Simulation summary

[hybrid DFT (HSE06)] cotunnite (PbCl2) (space group Pnma), (110) surface, 3.6 Å film: computed band-gap energy = 4.4 eV; vs observed: bulk PbCl2 (orthorhombic, Pnma): band gap 4.88 eV (298 K)
[DFT (PBEsol)] CaCu2GeSe4 (space group I-42m), (100) slab, 12.2 Å thick: computed band-gap energy = 0.9 eV
[HSE12s] Cu2MgPdSc4 (space group R-3m): computed band-gap energy = 0.0 eV
[DFT (PBEsol)] La3IrPt (space group C2/m), (001) surface, 9.4 Å film: computed band-gap energy = 0.0 eV
[DFT (PBEsol)] CrIr3 (space group Pm-3m), (111) slab, 4.4 Å thick: computed band-gap energy = 0.0 eV
[DFT (LDA)] Rb2NiSb2 (space group Cmcm) (remark: doubtful: the gap is so narrow that the bands may be crossed or inverted): computed band-gap energy = 0.0 eV
[B1WC] CsNa2TaSeS3 (space group Cm): computed band-gap energy = 3.4 eV
[HSEsol] InS2Sc, (11-20) surface slab, thickness ≈ 7 Å, indices referred to the ordered cell, O substituted for the outermost S: computed band-gap energy = 1.9 eV
[hybrid DFT (HSE06)] Ti3RuZn2 (space group P4/mmm): computed band-gap energy = 0.0 eV
[HSE06+D3(BJ)] Cl2Lu2Sn (space group P-3m1), two-dimensional crystal, 1L: computed band-gap energy = 0.0 eV
[DFT (r2SCAN)] Fe2MnNi (space group P-6m2): computed band-gap energy = 0.0 eV
[DFT (PBEsol)] CuHf4Zn (space group P4/mmm), (110) slab, 8.9 Å thick: computed band-gap energy = 0.0 eV
[r²SCAN+D3(BJ)-ATM] CaSc4Pd5 (space group P4/mmm), (110) surface, 7.0 Å film: computed band-gap energy = 0.0 eV
[HSEsol] AsRhTe (space group Pca2_1): computed band-gap energy = 0.9 eV
[hybrid DFT (HSE06)] Pb4SSe3 (space group P4/mmm): computed band-gap energy = 0.8 eV
[hybrid DFT (HSE06)] Ba2Cu2HfS5 (space group C2/m): computed band-gap energy = 1.1 eV